Computed values

Pt(111)/w-Al0.67Sc0.33N(0001)/Pt(111) capacitor in short circuit, 8 cation planes thick, ordered alloy with zigzag chains of the rarer cation, fcc Pt strained to fit the film, abrupt single-domain model, polarized from bottom to top, with one added H atom in the top electrode, one per 55 Å², neutral cell by PBEsol on r2SCAN+rVV10 geometries (remark: not checked against measurements) → formation energy of the added H, relative to H2 at 0 K, uncorrected -0.02 eV
short-circuited TiN(111)/Hf0.5Zr0.5O2(001)/TiN(111) capacitor with a polar Pca2_1 film and Ti-terminated electrodes, 8 cation planes thick, ordered alloy, rock-salt TiN strained to fit the film, abrupt single-domain model, polarization counted from cubic fluorite, polarized from bottom to top, with one added H atom in the bottom electrode, one per 79 Å², neutral cell by PBEsol with a finer k-mesh on r2SCAN+rVV10 geometries (remark: not checked against measurements; the film became distorted at an interface) → formation energy of the added H, relative to H2 at 0 K, uncorrected 1.86 eV